At the DD-PBE0 on HSE06 geometries level, Au on Si's site in 4H-SiC (P63mc) (4H polytype, charge 0, spin 3/2, on the hexagonal site of Si, about C3v symmetry, nucleus: Si with 4 C at 1.85 to 1.89 Å, 3.11 Å from the atom with the most spin, mean of 6 alike) (remark: the isotropic part lacks core polarization) shows a Fermi-contact hyperfine coupling a for silicon-29 of 3.01 MHz and a silicon-29 dipolar hyperfine coupling constant (A∥ − A_iso)/2 of -0.33 MHz.